Computed values

HSE06 hybrid DFT gives a Br-for-C substitution (Br_C) in rock salt HfC (1 in 16) a ΔE_sub of 2.50 eV. PET-OMAD-S (machine-learned potential) predicts that the Sr-Au-Zn compound SrAu3Zn2 (space group P6/mmm) has a polycrystalline shear modulus in the Voigt-Reuss-Hill approximation of 28.81 GPa, an aggregate Young's modulus Y (VRH) of 78.04 GPa, a c11 of 111.0 GPa, a c12 of 66.11 GPa, a c13 of 77.96 GPa and a c33 of 156.8 GPa.